Calculated properties

Task: estimate the mBEEF result for LaAu2CdGa2 [P-3m1, no. 164].
Answer: density of states within about 0.2 eV of the Fermi energy 0.473 states/eV per atom

Q: What does r2SCAN meta-GGA give for Ni7Co [R-3m, no. 166] (fixed Mn7Co cell) (remark: doubtful: a control may not isolate what it is meant to, or may not be quite as described)?
A: The density of states within about 0.2 eV of the Fermi energy is 1.220 states/eV per atom, the spin polarization near the Fermi level is -73.93 %, the single-crystal elastic constant C11 is 161.1 GPa, the single-crystal elastic constant C12 is 56.27 GPa, the single-crystal elastic constant C13 is 15.87 GPa and the single-crystal elastic constant C33 is 204.0 GPa.

Q: What does BEEF-vdW give for Hf4Co3Au [Pm, no. 6]?
A: The density of states within about 0.2 eV of the Fermi energy is 0.717 states/eV per atom.

Task: estimate the r2SCAN meta-GGA result for Ge2Si5C [P3m1].
Answer: density of states within about 0.2 eV of the Fermi energy 0.087 states/eV per atom

Q: What does WC give for VNi3 [P6_3/mmc, no. 194] (fixed NbNi3 cell)?
A: The density of states within about 0.2 eV of the Fermi energy is 0.925 states/eV per atom.

Q: What does r2SCAN meta-GGA give for CaLaAuCd [F-43m, no. 216]?
A: The density of states within about 0.2 eV of the Fermi energy is 0.693 states/eV per atom, the mean Fermi velocity ⟨vF⟩ is 4.553 10⁵ m/s, the modulus of rigidity (Hill average) is 19.90 GPa, the Young's modulus (Voigt–Reuss–Hill average) is 53.16 GPa, the single-crystal elastic constant C11 is 76.74 GPa and the single-crystal elastic constant C12 is 42.61 GPa.

Task: estimate the r2SCAN-L result for Sc6AlGaO2 [Fmmm, no. 69] (under uniaxial strain of -0.5% in the [010] direction).
Answer: density of states within about 0.2 eV of the Fermi energy 0.554 states/eV per atom

Q: What does r2SCAN meta-GGA give for Hf2Mg2C [R-3m, no. 166]?
A: The density of states within about 0.2 eV of the Fermi energy is 0.372 states/eV per atom.

Task: estimate the r2SCAN meta-GGA result for MoRu2Ni [P4/mmm, no. 123].
Answer: density of states within about 0.2 eV of the Fermi energy 0.616 states/eV per atom and mean Fermi velocity ⟨vF⟩ 4.896 10⁵ m/s

Task: estimate the r2SCAN meta-GGA result for TaWCSi [R3m, no. 160].
Answer: density of states within about 0.2 eV of the Fermi energy 0.694 states/eV per atom and mean Fermi velocity ⟨vF⟩ 4.373 10⁵ m/s

Task: estimate the DFT-LDA result for CuAl6Sb2 [P-62m, no. 189] (remark: doubtful).
Answer: density of states within about 0.2 eV of the Fermi energy 0.403 states/eV per atom

Task: estimate the DFT-LDA result for AgPdNiGa [Pmmm, no. 47].
Answer: density of states within about 0.2 eV of the Fermi energy 0.279 states/eV per atom